Simulation summary

1. rhombohedral Cu<sub>3</sub>Ni<sub>2</sub>Ru<sub>2</sub> in R3m, #160, Ag<sub>Ru</sub> defect (next to 6 Cu and 6 Ru), doped with 25% silver: optB86b-vdW density of electronic states g(E) within roughly 0.4 eV on either side of the Fermi level 0.964 states/eV per atom
2. rhombohedral TlRbI<sub>2</sub> in R3m, #160: M06-HF calculated widest gap in the density of states around E<sub>F</sub> 8.819 eV, calculated E<sub>gap</sub> (HOMO-LUMO) 8.819 eV
3. CaAl2As2 in R-3m, neutral As-on-Al antisite, 65-atom cell, from the pure elements: LDA (remark: doubtful: it includes the strain energy of another functional's geometry) defect formation energy 1.74 eV
4. orthorhombic AlPd<sub>2</sub>Pt in Fmmm, #69, Pb<sub>Al</sub> defect, 1-in-8 replacement: GGA-PBEsol density of electronic states g(E) within roughly 0.4 eV on either side of the Fermi level 0.579 states/eV per atom